Calculated properties

formula  symmetry  functional  remark  formation energy referenced to the Amm2 phases of PbTi₂SnO₆ and PbAl₂SnO₆ [meV per atom]
PbTiAlSnO₆  Pm  PBEsol  doubtful: the cell and its end members may not have kept one structure  56.79